First-principles data

Pt3Zr in P6_3/mmc, hexagonal by r2SCAN -> field gradient Vzz (Zr) -3.16 ×10²¹ V/m², field gradient's asymmetry (Zr) 0.00, quadrupole coupling size (Zr) 13.5 MHz, highest NQR line (Zr) 4.04 MHz
MgLaBaSbO6 in F-43m, cubic by r2SCAN -> electrons per atom (filled shells, Ba 5p) 5.9, band centre from the valence band top (filled shells, Ba 5p) -9.89 eV, electrons per atom (filled shells, La 5d) 1.1, band centre from the valence band top (filled shells, La 5d) -2.25 eV, electrons per atom (filled shells, La 4f) 0.2, band centre from the valence band top (filled shells, La 4f) -1.41 eV
thiospinel CoRh2S4 in Fd-3m by r2SCAN -> Neel temperature 262 K, mean field temperature 333 K, Curie Weiss temperature -265 K, magnon bandwidth 66 meV, fastest magnon speed 31 km/s [lab value: Néel temperature = 400 K (spinel), Curie-Weiss temperature = -400 K (spinel, Curie-Weiss range 450-800 K)]
PdSrLiF6 in C2, monoclinic by r2SCAN -> site moments (Pd) 0.61 μB
Nb2CsPS10 in Pc, monoclinic by r2SCAN+rVV10 -> electron effective mass 5.80 m_e
C9H15N3O in P-1, triclinic by r2SCAN+rVV10 -> shear modulus 6.2 GPa, Young's modulus 16.0 GPa, Poisson ratio 0.29, density 1.35 g/cm³, hydrostatic bulk modulus 11.6 GPa, universal anisotropy index 2.2
(C4H8N10)Cl2·2H2O in P-1, triclinic by r2SCAN+rVV10 -> bulk over shear modulus 2.05, longitudinal sound speed 4.27 km/s, transverse sound speed 2.32 km/s, mean sound speed 2.59 km/s, Debye temperature 362 K, minimum lattice thermal conductivity 1.1 W/(m K)
Ca2Cu4Si3P in P4mm by r2SCAN -> volume 16 Å³/atom
C26H32N2O2 in P1, triclinic by HSE06 -> computed band gap 3.2 eV
bismuth phosphide in C2/m, monoclinic by r2SCAN+rVV10 -> nearest neighbours (P–P) 2.20 Å, nearest neighbours (Bi–P) 2.77 Å
Zn2Ge3O8 in C2/m, monoclinic by r2SCAN -> electron mass (along b) 0.27 m_e, electron mass (at 2° from c) 0.28 m_e, electron mass (at 2° from the normal to the bc plane) 0.34 m_e
Er2Ba3O5Cl2 in I4/mmm, tetragonal by GW (G₀W₀@r2SCAN) (remark: 4f levels left out) -> computed band gap 5.9 eV
Al3Ga3Hf2 in Pmmm, orthorhombic by r2SCAN -> volume 17 Å³/atom
CdRb2CsF5 in Immm, orthorhombic by r2SCAN -> hole mass (along a) 0.68 m_e
K3Pa2PuSe6 in C2/m by r2SCAN+rVV10 -> volume 29 Å³/atom
IrSr2BaO5 in Immm, orthorhombic by r2SCAN shifted to the HSE06 gap -> refractive index at 589 nm (along a) 0.20, refractive index at 589 nm (along b) 2.07, refractive index at 589 nm (along c) 2.15